Computed values

## (001)-oriented monoclinic HfO2 with an aminated surface of 3.8 NH2 bridges and 3.8 OH bridges per nm², reaction aniline → NHPh* + H* (by N-H scission), simulation cell cross-section 1.06 nm²
r2SCAN+rVV10 results
remark: this method missed its lab check on barriers; the slab has a lower form
activation barrier (from the adsorbed state): 0.84 eV
transition-state energy (relative to the separated reactants): -0.18 eV

## NMe3 adsorbed on bare RuAl(110), molecularly adsorbed at 1.00 per nm²
rev-vdW-DF2 results
remark: the same calculation in r2SCAN+rVV10 missed its lab check
adsorption energy (negative if bound): -1.12 eV

## amorphous In-Ga-Zn oxide (In:Ga:Zn = 3:1:2), O atom (bonded to 3 In and 1 Zn; 2.48 Å from the defect) at an O vacancy holding two H (charge 0; as two H on metals; the missing O was bonded to 2 In and 1 Ga; nearest metals Ga at 1.8 Å, In at 2.1 Å, In at 2.4 Å, Ga at 3.4 Å and Zn at 3.5 Å)
LAK on r2SCAN geometries results
remark: such values missed their lab check; a learned potential made the glass
quadrupole coupling C_Q of ¹⁷O: 3.66 MHz

## O-bound H⁺ at the 180° DW on (100) in o-HfO2 (Pca2_1), with the tetragonal pattern reversed and the polar layers in register, charge +1, defect at (0.25, 0.25, 0.25) of the non-polar parent's cell, 4-fold O site, one defect per 51 Å² of wall, wall moving with oxygen crossing the cation plane
LDA on r2SCAN+rVV10 geometries results
remark: not checked against measurements
barrier for the same area of wall without the defect: 0.124 eV

## the reaction NH* + O* → OH* + N* on Al/Ni-terminated NiAl(110)
r2SCAN+rVV10//rev-vdW-DF2 results
remark: the same calculation in rev-vdW-DF2 missed its lab check
activation barrier from the separately adsorbed reactants: 1.82 eV

## cubic CoSi2 (cobalt disilicide) in Fm-3m, No. 225, magnesium substituting for silicon (Mg_Si)
r2SCAN + defect scattering theory results
remark: not checked against measurements
residual resistivity in the dilute limit: 7.64 μΩ cm per at.%

## reaction LuF2(g) → LuF(g) + F(g)
CCSD(T)//ωB97X-D3(BJ) results
remark: not checked against measurements
bond dissociation energy at 0 K: 5.71 eV

## N2* on Al/Ir-terminated IrAl(110)
detailed balance with unit sticking on optB88-vdW//rev-vdW-DF2 results
remark: the same calculation in rev-vdW-DF2 missed its lab check on binding energies
log10 of the desorption rate constant in s⁻¹ (200 °C): 10.3
log10 of the desorption rate constant in s⁻¹ (300 °C): 11.1
log10 of the desorption rate constant in s⁻¹ (400 °C): 11.7

## amorphous InGaZnO4 (cooled at 3 K/ps), O atom (bonded to 3 Ga; 3.53 Å from the defect) at interstitial H (charge -1; as a hydroxyl; nearest metals Zn at 2.4 Å, Ga at 2.5 Å, In at 2.6 Å, In at 2.7 Å and Zn at 3.0 Å)
r2SCAN meta-GGA results
remark: not checked against measurements; a learned potential made the glass; it may ionize in a larger cell; metals trap two of the electrons, and in HSE06 such forms are almost never as stable as charge +1; includes a lasting rearrangement of the glass; without the cell's charged background, about 0.2 eV higher per unit of positive charge; with the core hole its sign may differ
initial-state O 1s binding-energy shift (relative to its element's mean in the defect-free film): 0.63 eV
initial-state O 1s binding-energy shift (relative to the same atom without the defect): 0.11 eV

## amorphous In-Zn-O with In:Zn = 1:2, O atom (bonded to 2 In and 2 Zn at 1.98 to 2.36 Å), pristine structure from quench run 1
LAK on r2SCAN geometries results
remark: such values missed their lab check; a learned potential made the glass
quadrupole coupling C_Q of ¹⁷O: 1.97 MHz

## otherwise H-terminated Ge(001)-(2×1), reaction SiH2Cl* → SiH* + HCl(g) (elimination from an adsorbed fragment; the group's Cl leaves with one of its own H atoms) at the two atoms of one dimer (Ge-SiH2Cl and Ge-H), periodic surface cell, 2.56 nm²
rev-vdW-DF2//r2SCAN+rVV10 results
remark: not checked against measurements
activation barrier (from the start of the path): 2.64 eV
reverse barrier (from the adsorbed products): 0.32 eV

## gas-phase dissociation Et2S2⁺ → CH3CH2SS⁺ + C2H5, parent molecule: diethyl disulfide
ωB97M-V//ωB97X-D3(BJ) results
remark: not checked against measurements
dissociation energy at 0 K: 3.06 eV